| compound | space group | system | functional | remark | substitutional energy [eV] |
|---|---|---|---|---|---|
| ε-dititanium nitride | P42/mnm | In on the Ti site, 1 in 16 | vdW-DF3-opt1 | doubtful: it includes the strain energy of another functional's geometry | 3.84 |
| Cr3Si | Pm-3n | Y substituting for Cr, 1 in 24 | PBEsol | - | 3.64 |
| Sn7Ge2Si5 | Imm2 | Al on the Sn site (site 6 of 7), 1 in 14 | PBEsol | doubtful: it relaxed to a cell whose proportions differ from the given one's by over 8% | 0.03 |
| Cu3AsS4 | Pmn21 | Se on the As site, 1 in 4 | SCAN+rVV10 | doubtful: it includes the strain energy of another functional's geometry | 1.65 |
| TiZrHf2N4 | P3m1 | O on the N site (next to 6 Hf), 1 in 16 | HSE06 | - | -1.49 |
| reidite (ZrSiO4) | I41/a | V substituting for Si, 1 in 4 | PBEsol | - | 1.63 |
| Zn3Cd2MgTe6 | Pm | Ga on the Zn site (site 3 of 3), 1 in 12 | SevenNet-0 (machine-learned potential) | - | 0.30 |
| Ir2S3 | Pbcn | Pb substituting for Ir, 1 in 16 | SevenNet-l3i5+D3(BJ) (machine-learned potential) | - | 1.98 |
| Ag2ZnSiS4 | Pmn21 | Ge substituting for Si, 1 in 4 | PET-OMat-S (machine-learned potential) | - | 0.91 |
| Sc2SbBi | P63/mmc | Y on the Sc site, 1 in 16 | HSE06 | doubtful: it includes the strain energy of another functional's geometry | -0.34 |
| Al2SrSe4 | Cccm | Hg on the Al site, 1 in 16 | PBEsol | - | 3.08 |
| SnGe5C2 | Cm | Al on the C site (next to 2 Ge and 2 Sn), 1 in 8 | HSE06 | doubtful: it includes the strain energy of another functional's geometry | 0.18 |